First-principles data

* KRu$_2$Sb$_2$ (No. 139): r2SCAN+rVV10 magnetization M 0.00 Bohr magnetons per atom
* BaIn2O4 (Pnma): DFT-r2SCAN formation energy -2.17 eV atom⁻¹
* HfTaN(110) surface (No. 129): DFT-r2SCAN E$_{surf}$ 2.05 J/m2
* Cu$_3$CrTe$_4$ (No. 215): DFT-r2SCAN theoretical density 6.11 g/cm^3, ΔE vs. competing phases 66 meV atom⁻¹, energy of cohesion 3.19 eV atom⁻¹, DOS at E$_F$ 0.28 per eV per atom
* Mo$_2$BeB(010) surface (No. 38): DFT-r2SCAN E$_{surf}$ 3.77 J/m2
* CaMgGeO$_4$ olivine: DFT-r2SCAN formation energy -2.69 eV atom⁻¹
* Ti2TaNb (Fm-3m): DFT-r2SCAN magnetization M 0.00 Bohr magnetons per atom
* Er$_2$Os$_2$Al(001) surface (No. 71): DFT-r2SCAN E$_{surf}$ 1.34 J/m2
* Mn$_2$FeSn$_3$ (No. 65): r2SCAN+rVV10 largest local moment 3.26 μ_B, spontaneous magnetization 0.00 T, absolute value of the spin polarization at E$_F$ 0.00 %, FM stabilisation energy against the most favourable competing order -9 meV per magnetic atom
* Y$_3$GaO(100) surface (No. 62), slab: large: RPBE DFT-RPBE adsorption energy E$_{ads}$ of H -1.06 eV
* Mg$_3$ZnGa$_8$Sn$_4$N$_{16}$ (No. 119): r2SCANh magnetization M 0.00 Bohr magnetons per atom
* SrPd$_2$In(0001) surface (No. 194): DFT-r2SCAN vacuum work function 2.08 eV
* La$_3$Au$_4$In$_7$ (No. 12): DFT-r2SCAN G 35 GPa, E-modulus 92 GPa
* Li$_5$Mn$_2$Fe$_3$O$_{10}$ (No. 15): r2SCAN+U formation energy -2.02 eV atom⁻¹
* Li$_3$TaO$_4$ (lithium orthotantalate) (No. 13): DFT-r2SCAN theoretical density 5.93 g/cm^3, ΔE vs. competing phases -25 meV atom⁻¹, energy of cohesion 5.72 eV atom⁻¹
* Tl$_2$Cu$_2$GeSe$_4$ (No. 42): r2SCAN+rVV10 G 18 GPa, E-modulus 47 GPa